DFT (r2SCAN) gives C_O–Si_Hf in ordered Hf₀.₅Zr₀.₅O₂ [Pc] (polar orthorhombic phase, Hf and Zr in alternate (001) planes, charge +2, at a 4-fold site of O, C1 symmetry) an average distance between the defect C atom and 2 neighboring O atoms of 1.471 angstrom, an average distance between the defect Si atom and 2 neighboring O atoms of 1.719 angstrom and a total spin magnetic moment of 0 Bohr magnetons.